Calculated properties

According to r2SCAN, the (010) Sc5Zr4N10 surface (C2/m) has a vacuum work function of 2.84 eV. At the r2SCAN level, Ti2Al4C5 (R-3m) shows a ρ of 3.64 g/cm3, an energy above the convex hull of competing phases of 74 meV atom⁻¹, a cohesive energy (E_coh) of 6.04 eV atom⁻¹ and a density of states at the Fermi level of 0.18 per eV per atom. According to r2SCANh, Ba2YInSe5 (Cmc21) has a net magnetization of 0.00 μB/atom. At the r2SCAN level, the (001) surface of Cu8Mg4Ge4NTe15 (Cm) shows a surface energy σ of 0.36 J m-2. At the r2SCANh level, Sn16O31Se (Fmm2) shows a calculated band gap including spin-orbit coupling of 1.40 eV, a ρ of 6.94 g/cm3 and an energy above the convex hull of competing phases of 73 meV atom⁻¹. At the HSEsol level, Al32Ge16Te15S (P-4) shows a calculated band gap including spin-orbit coupling of 1.36 eV, a ρ of 3.98 g/cm3 and an energy above the convex hull of competing phases of 8 meV atom⁻¹. At the r2SCAN level, Hf3ZrO (R3) shows a calculated electronic band gap of 0.00 eV. According to r2SCAN+rVV10, Sc5Co2In4 (Pbam) has a specific surface energy of the easiest face in its most favourable termination of 1.23 J m-2. According to r2SCAN+rVV10, LiNiIn4 (I4/mcm) has a cell volume per atom of 19.6 Å3/atom. According to r2SCAN, Sc4Ni3Ir (Pmmm) has a cell volume per atom of 15.9 Å3/atom. According to LDA, MgAl2O4 spinel (Fd-3m) has a ΔE_f of -3.35 eV atom⁻¹. When it is measured, the formation enthalpy is -2299.1 kJ/mol (298.15 K, oxide melt solution calorimetry). According to r2SCAN, the (10-17) LiSnTe2 surface (R-3m) has a vacuum work function of 4.59 eV.